| Crystal | System | Functional | Remark | Hf 4f7/2 core-level shift with respect to the substrate line [eV] | Initial-state contribution to the Hf 4f7/2 core-level shift relative to the substrate peak [eV] | Final-state (screening) contribution to the Hf 4f7/2 binding energy shift from the substrate line [eV] |
|---|---|---|---|---|---|---|
| hydroxylated monoclinic HfO2 (001) facet with 7.6 μ-OH groups per nm² | surface Hf atom (bonded to 6 O, and to Cl of the adsorbate; 1.2 Å below the adsorbate-free surface's top heavy atom) beside the adsorbed product of the step O-H* + Si2Cl6 → O-Si(SiCl3)Cl2* + HCl (SiCl3 = trichlorosilyl), at a coverage of 0.95/nm² | r2SCAN ΔSCF on r2SCAN+rVV10 geometries | its lab check passed, but had no case like this; the product may have lower forms; less sure for a transition metal in a compound | 0.39 | 0.31 | 0.08 |